Within G0W0 with spin-orbit coupling, Pb2O3 [No. 14] is found to have a computed energy band gap of 2.22 eV.